First-principles data

Crystal, Symmetry, Method, Polycrystalline shear wave velocity [km s⁻¹], Debye temperature derived from elastic moduli [K]
Hf2TaMn3, R-3m, r2SCAN meta-GGA, 2.466, 323.0
AlCoNi2C, P4/mmm, DFT (PBEsol), 3.528, 542.4